DFT results

polar orthorhombic Hf0.5Zr0.5O2 (space group 29) with cation-site Gd at 12.5% and compensating O vacancies on 3.12% of the O sublattice, (001) film under +2% biaxial strain, one quasirandom Hf14Zr14Gd4O62 supercell, lowest of the unconstrained polarization-reversal paths found, 32 f.u. reversed by HSE06 on r²SCAN+rVV10 geometries (remark: 4f levels left out) → calculated E_gap (at the transition state) 5.41 eV
HfO2 + 6.25 at.% Ca (cation basis), orthorhombic Pbca, antipolar, with 3.12% of O sites empty to balance the dopant charge, film constrained in plane to the (001) net of the polar phase, biaxially strained by -2%, own lowest-energy orientation, alloy modeled by one Hf30Ca2O62 SQS by r²SCAN+rVV10 (remark: not checked against measurements) → calculated E_gap (counting any defect levels) 4.17 eV
zinc blende GaN with Sr on 8.33% of the cation sites and Ge on 8.33% of the cation sites, stress-free, one quasi-random Ga40Sr4Ge4N48 cell by HSE06 on r²SCAN+rVV10 geometries (remark: this method missed its lab check) → calculated E_gap (counting any defect levels) 2.20 eV
wurtzite-structure Al0.75Sc0.25N containing 8.33 at.% calcium and 8.33 at.% hafnium relative to total cations, stress-free, single Al28Sc12Hf4Ca4N48 special quasirandom structure, lowest-barrier path found without constraints for polarization reversal in 48 formula units by HSE06 on r²SCAN+rVV10 geometries → calculated E_gap (at the transition state) 3.41 eV
rock salt Al0.67Sc0.33N with Ca on 8.33% of the cation sites and Si on 8.33% of the cation sites, stress-free, one quasi-random Al24Sc16Si4Ca4N48 cell by HSE06 on r²SCAN+rVV10 geometries (remark: this method missed its lab check) → calculated E_gap (counting any defect levels) 1.83 eV
t-phase ZrO2 (P42/nmc) doped with 12.5% Gd (cation-site basis) and 6.25% F (anion-site basis), cell and ions relaxed to zero stress, single Zr28Gd4O60F4 SQS cell by HSE06 on r²SCAN+rVV10 geometries (remark: not checked against measurements; 4f levels left out) → calculated E_gap (counting any defect levels) 5.72 eV
polar orthorhombic (Pca21) Hf0.5Zr0.5O2 with Ti on 12.5% of the cation sites, (111) film at -2% biaxial strain, one quasi-random Hf14Zr14Ti4O64 cell by r²SCAN+rVV10 (remark: not checked against measurements) → calculated E_gap (counting any defect levels) 3.43 eV
antipolar orthorhombic (Pbca) ZrO2 with Ga on 6.25% of the cation sites and V on 6.25% of the cation sites, stress-free, one quasi-random Zr28Ga2V2O64 cell by DFT-PBEsol (remark: not checked against measurements) → calculated E_gap (counting any defect levels) 1.79 eV
GaSe multilayer of 4 layers with stacking sequence AbbA, CaaC, AbbA, BccB, site letters run upward through the stack, cations lowercase and anions uppercase by HSE06 on r²SCAN+rVV10 geometries (remark: not checked against measurements) → calculated E_gap 2.12 eV
tin-doped HfO2 in the polar Pca2_1 phase, Sn on 6.25% of cation sites, uniform cation-plane-crossing switching path through Pbcm (oxygen crosses), (111) film, ε_biax = +2%, one quasirandom Hf30Sn2O64 cell by HSE06 on r²SCAN+rVV10 geometries → calculated E_gap (at the transition state) 5.22 eV
anatase polymorph of TiO2 with 1 Mg and 2 Sb incorporated substitutionally at Ti sites for every 16 formula units, energetically preferred among sampled configurations, mechanically free, C2 structure by HSE06 on r²SCAN+rVV10 geometries (remark: not checked against measurements) → calculated E_gap 3.94 eV
La/V-codoped ZrO2 in the antipolar Pbca phase, 6.25 cation% La and 6.25 cation% V, cell and ions relaxed to zero stress, single Zr28La2V2O64 SQS cell by DFT (LDA) (remark: not checked against measurements) → calculated E_gap (counting any defect levels) 1.66 eV
Sr-doped t-HfO2 (P42/nmc) with 3.12% cation substitution, 1.56% charge-compensating and 1.56% uncompensated O vacancies per O site, cell and ions relaxed to zero stress, single Hf31SrO62 SQS cell by hybrid DFT (HSE06) (remark: not checked against measurements; the tetragonal cell is distorted, and is tetragonal only on average) → calculated E_gap (counting any defect levels) 2.64 eV
tetragonal (P42/nmc) ZrO2:Gd with Gd at a cation-site fraction of 12.5% and compensating V_O at an O-site fraction of 3.12%, film constrained in plane to the (001) net of the polar phase, biaxially strained by +2%, own lowest-energy orientation, alloy modeled by one Zr28Gd4O62 SQS by HSE06 on r²SCAN+rVV10 geometries (remark: not checked against measurements; the tetragonal cell is distorted, and is tetragonal only on average; 4f levels left out) → calculated E_gap (counting any defect levels) 5.40 eV
wurtzite-structure Al0.67Sc0.33N containing 8.33 at.% calcium and 8.33 at.% titanium relative to total cations, zero external stress, single Al24Sc16Ti4Ca4N48 SQS cell, concerted ferroelectric switching via layered hexagonal geometry by HSE06 on r²SCAN+rVV10 geometries → calculated E_gap (at the transition state) 2.02 eV
a bilayer of MoSSe (Se-Mo-S from the bottom) on MoSSe (S-Mo-Se from the bottom) in AbA BcB stacking, at +2% biaxial strain, sites lettered from the bottom, anions in capitals by HSE06 on r²SCAN+rVV10 geometries (remark: not checked against measurements) → calculated E_gap 1.39 eV
wurtzite-structure Zn0.67Mg0.33O with 16.7% of its cation sites occupied by Sr, cell and ions relaxed to zero stress, single Zn24Mg16Sr8O48 SQS cell by HSE06 on r²SCAN+rVV10 geometries (remark: this method missed its lab check) → calculated E_gap (counting any defect levels) 3.47 eV
tetragonal (P42/nmc) ZrO2:Pr with Pr at a cation-site fraction of 18.8% and compensating V_O at an O-site fraction of 4.69%, cell and ions relaxed to zero stress, single Zr26Pr6O61 SQS cell by HSE06 on r²SCAN+rVV10 geometries (remark: not checked against measurements; the tetragonal cell is distorted, and is tetragonal only on average; nearer to cubic than to tetragonal; 4f levels left out) → calculated E_gap (counting any defect levels) 5.23 eV
wurtzite-structure ZnS with 4.17% of its cation sites occupied by Cd, zero external stress, single Zn46Cd2S48 SQS cell, concerted ferroelectric switching via layered hexagonal geometry by HSE06 on r²SCAN+rVV10 geometries → calculated E_gap (at the transition state) 2.56 eV
m-ZrO2 (P21/c) with 1.56% N and 1.56% Cl on the anion sublattice, fully relaxed Zr32O62NCl supercell by HSE06 on r²SCAN+rVV10 geometries (remark: not checked against measurements) → calculated E_gap (counting any defect levels) 4.94 eV
Hf0.5Zr0.5O2 + 6.25 at.% Mg (cation basis), orthorhombic Pbca, antipolar, with 3.12% of O sites empty to balance the dopant charge, film constrained in plane to the (111) net of the polar phase, biaxially strained by -2%, own lowest-energy orientation, alloy modeled by one Hf15Zr15Mg2O62 SQS by DFT (r2SCAN) (remark: not checked against measurements) → calculated E_gap (counting any defect levels) 4.21 eV
titanium-doped HfO2 in the polar Pca2_1 phase, Ti on 6.25% of cation sites, (111) film, -2% biaxial strain, Hf30Ti2O64 SQS cell, homogeneous polarization switching via the tetragonal phase by HSE06 on r²SCAN+rVV10 geometries → calculated E_gap (at the transition state) 4.76 eV
polar orthorhombic (Pca21) HfO2 with Si on 3.12% of the cation sites and Ce on 3.12% of the cation sites, stress-free, single Hf30SiCeO64 special quasirandom structure, lowest-barrier path found without constraints for polarization reversal in 32 formula units by HSE06 on r²SCAN+rVV10 geometries (remark: the saddle is unconfirmed) → calculated E_gap (at the transition state) 4.14 eV